DFT results

## CN4Nb4Ti (R3m, #160), at 5 gigapascals
DFT-r2SCAN results
average volume per atom: 10.5 Å³ per atom

## zinc-blende beryllium sulfide (F-43m, #216), +1.5% axial strain along [001] at fixed cross-section
DFT-r2SCAN results
calculated bandgap: 3.57 eV
measured: unstrained BeS (F-43m): band gap 5.5 eV

## InN6Sc5 (C2/m, #12), (001) plane strained biaxially by +1%
DFT-PBEsol results
average volume per atom: 11.5 Å³ per atom

## CGe2O2 (I-4m2, #119), (001) plane strained biaxially by -2%
PBE+D3(BJ) results
static dielectric constant: 8.6

## Ru2TaTi (Fm-3m, #225), at 3 gigapascals
LDA+SOC results
remark: doubtful
electronic DOS in a window of about ±0.2 eV centered on the Fermi energy: 0.866 states/eV per atom

## CdMg4O5 (I4/mmm, #139)
SevenNet-l3i5 (machine-learned potential) results
Voigt–Reuss–Hill shear modulus: 79.18 GPa
Young's modulus (Voigt–Reuss–Hill average): 202.1 GPa
C11: 269.4 GPa
C12: 83.40 GPa
C13: 101.4 GPa
C33: 243.7 GPa

## TiSi3O8 (P-6m2), P-6m2 order with 30% unlike pairs
DFT-PBEsol results
total energy with respect to the P3m1 configuration with 50% unlike-atom pairs: 1.504 meV/atom

## marcasite-type ruthenium diarsenide (Pnnm, #58), +3% biaxial strain in (001), no Poisson relaxation
DFT-r2SCAN results
electron effective mass m*: 0.76 m₀